{"formula": "GaAl3PAs3", "sg": "Cm", "xc": "r²SCANh", "theoretical E_g^dir [eV]": 2.530}
{"formula": "AgCs₂NbSe₄", "sg": "Fddd", "xc": "PET-MAD-S 1.6 (machine-learned potential)", "formation energy [eV per atom]": -1.15}
{"formula": "Hf₃S₃Se₂Te", "sg": "P3m1", "xc": "hybrid DFT (HSE06)", "density of states N(E) averaged over approximately E_F ± 0.2 eV [states/eV per atom]": 0.143}
{"formula": "BaCrNiAs2", "sg": "I-4m2", "case": "+1.2% biaxial strain in the (100) plane", "xc": "DFT (r2SCAN)", "remark": "doubtful", "density of states N(E) averaged over approximately E_F ± 0.2 eV [states/eV per atom]": 0.351, "spin polarisation in the vicinity of the Fermi level [%]": 97.11, "maximum site-projected spin moment [μB]": 2.905, "energy difference ΔE with respect to the unstrained lattice [meV per atom]": 2.586, "mean in-plane stress σ_∥ (positive = tensile) [GPa]": 1.594}
{"formula": "Au2CdSiSe2Te2", "sg": "Fmm2", "xc": "DFT (PBEsol)", "formation energy [eV per atom]": -0.12}
{"formula": "B2 CoHf", "sg": "Pm3̄m", "case": "on the lattice of CoIn", "xc": "PBEsol+DMFT", "theoretical E_gap [eV]": 0.00}
{"formula": "AsCd₂ClI₂Mg", "sg": "Pm", "xc": "hybrid DFT (HSE06)", "electron band mass [m_e]": 0.24}
{"formula": "STeZn₂", "sg": "P4̄m2", "case": "+1.6% uniaxial strain along [001]", "xc": "DFT (LDA)", "energy difference ΔE with respect to the unstrained lattice [meV per atom]": 0.934, "longitudinal stress in uniaxial tension (+) or compression (−) [GPa]": 0.850}
{"formula": "SSbSc₂", "sg": "P6̄m2", "xc": "rSCAN", "formation energy [eV per atom]": -1.51}
{"formula": "Cl₆PdTl₂", "sg": "Fm3̄m", "xc": "DFT (PBEsol)", "volume [Å^3/atom]": 25.0}
{"formula": "GeSi₂", "sg": "Imma", "case": "+1% uniaxial strain along [010], other dimensions held", "xc": "revTPSS", "energy difference ΔE with respect to the unstrained lattice [meV per atom]": 1.078, "longitudinal stress in uniaxial tension (+) or compression (−) [GPa]": 1.665}
{"formula": "SSeTi₃", "sg": "Cmcm", "xc": "GFN1-xTB (tight binding)", "volume [Å^3/atom]": 17.5}
{"formula": "Br₄HgPbTl₂", "sg": "C2/m", "case": "-2.25% biaxial strain in the (010) plane", "xc": "DFT (PBEsol)", "frequency of the lowest Γ-point optical mode (negative values denote imaginary frequencies) [cm-1]": 14.98, "orientationally averaged electronic relative permittivity ε_r,∞": 6.585, "long-wavelength refractive index n_∞ averaged over polarisation directions": 2.566}
{"formula": "Ga₂InSe₂Te", "sg": "P3m1", "xc": "PBEsol+D3(BJ)", "remark": "doubtful: it includes the strain energy of another functional's geometry", "formation energy [eV per atom]": -0.36}
{"formula": "C₄MoTa₂W", "sg": "Amm2", "xc": "PET-OMat-S (machine-learned potential)", "frequency of the lowest Γ-point optical mode (negative values denote imaginary frequencies) [cm-1]": 143.9}
{"formula": "Lu₂S₂Se", "sg": "Immm", "xc": "DFT (PBEsol)", "theoretical E_g^dir [eV]": 2.119}